At the r2SCAN level, the (110) intermetallic Hf2PdAu3 surface [P4mm] (9.9 Å thin film) shows a work function of 4.6 eV. At the PBEsol level, the (001) surface of Ti2Rh [Cmcm] (6.5 Å film) shows a work function of 4.4 eV. According to HSE06, the (100) intermetallic HfAu4Ga surface [Cmmm] (4.9 Å thin film) has a work function of 4.7 eV. At the MS-PBEl level, a (10-10)-oriented surface of palladium tin antimonide Pd6SnSb2 [P-62m] (12.9 Å thin film) shows a work function of 4.5 eV. At the r2SCAN+rVV10 level, the (100) surface of Ti2RuSi2 [P4/mbm] (12.3 Å film) shows a work function of 4.4 eV. According to PBEsol, the (101) surface of η-Mn3N2 [I4/mmm] (8.2 Å film) (remark: not the ground state; doubtful) has a work function of 4.4 eV. At the r2SCAN+SOC level, the (110) intermetallic CuZnBi surface [F-43m] (6.6 Å thin film) shows a work function of 4.3 eV. At the HSE12 level, the (101) intermetallic Ta2W3 surface [P4/mmm] (12.5 Å thin film) shows a work function of 3.7 eV. According to r2SCAN, the (110) intermetallic Co4PtNi surface [Pmm2] (6.2 Å thin film) has a work function of 5.0 eV. At the HSE03 level, the (100) ordered HfTa0.5Nb0.5Ge surface [Immm] (7.6 Å thin film) shows a work function of 4.1 eV. According to HSE06, the (100) intermetallic Ta4Nb5 surface [I4/mmm] (9.8 Å thin film) has a work function of 3.5 eV. According to optB88-vdW, the (110) surface of Y2CuGa [Fm-3m] (9.9 Å film) has a work function of 3.7 eV. At the HSEsol level, the (100) surface of Sb5Se5S2 [C2/m] (19.7 Å film) shows a work function of 4.5 eV. At the HSE03 level, a (001) film of ZnInGa (about 12 Å thick (on the ordered crystal's own axes), with Cd for the outermost Ga) shows a work function of 3.7 eV. According to r2SCAN, a (111)-oriented surface of palladium silver boride Pd6Ag2B [Fm-3m] (9.3 Å thin film) has a work function of 4.8 eV. According to r2SCAN, the (010) surface of Sc4ZrN5 [Immm] (6.7 Å film) (remark: doubtful) has a work function of 2.2 eV. According to optPBE-vdW, a (0001)-cut slab of intermetallic Ni2AgIn2 (about 10 Å thick, orientation given in the ordered crystal's axes, with aluminum in place of the outermost indium) has a work function of 4.6 eV. At the rMS-RPBEl level, a (101)-cut slab of intermetallic ScTa2Ga4 (around 13 Å in thickness, indices relative to the ordered structure's axes) shows a work function of 4.4 eV. At the HSE12s level, a (100)-cut slab of intermetallic BaAuNiSn2 (around 9 Å in thickness, indices relative to the ordered structure's axes) shows a work function of 3.8 eV. At the LDA level, the (100) surface of SrPdAgSi2 [I-4m2] (4.3 Å film) shows a work function of 3.6 eV. At the r2SCAN level, a (101) film of VCu2 (about 10 Å thick ({331} on the underlying cubic axes), with Ni for the outermost Cu) shows a work function of 4.5 eV. At the PBEsol level, the (11-20) La3P2S surface [P-3m1] (6.3 Å thin film) shows a work function of 2.9 eV. At the HSE06 level, the (100) intermetallic Zr2AuAl2 surface [P4/mbm] (9.8 Å thin film) shows a work function of 3.8 eV. According to r2SCAN, the (100) intermetallic W2CoPt surface [I4/mmm] (9.4 Å thin film) has a work function of 4.6 eV. According to vdW-DF-C09, the (11-20) intermetallic TiCuAl surface [P-6m2] (6.3 Å thin film) has a work function of 4.2 eV. At the rev-vdW-DF2 level, the (101) surface of SrCa2Au3 [P4/mmm] (13.8 Å film) shows a work function of 3.3 eV. According to HSE06, the (10-10) intermetallic Pd4Cu3Ga2 surface [P-3m1] (3.6 Å thin film) (remark: doubtful) has a work function of 4.6 eV. According to HSE06, a (100)-oriented surface of gold tin phosphide AuSn5P4 [I4/mmm] (7.8 Å thin film) has a work function of 4.7 eV. According to r2SCAN+SOC, the (101) ordered Ta0.2Nb0.8Mn surface [P4/mmm] (5.9 Å thin film) has a work function of 3.9 eV. At the LDA level, the (100) surface of Pd8Au3 [C2/m] (8.5 Å film) shows a work function of 5.3 eV. According to PBEsol, the (110) intermetallic RuIr4Co3 surface [P4/mmm] (3.7 Å thin film) has a work function of 5.4 eV. At the HSE12s level, the (11-20) Nb4AlC2As surface [P-6m2] (6.4 Å thin film) shows a work function of 3.8 eV.